Crystal & Symmetry & Theory & min. optical phonon freq. at Γ (imag. as negative) [cm⁻¹] \\
\hline
TaNiSi & F-43m & hybrid DFT (HSE06) & 238.4 \\